1. Th₂N₂BrCl (space group #99): LAK (remark: doubtful: it includes the strain energy of another functional's geometry) energy of mixing from ThNCl and ThNBr in the P4/nmm structure 8.040 meV/atom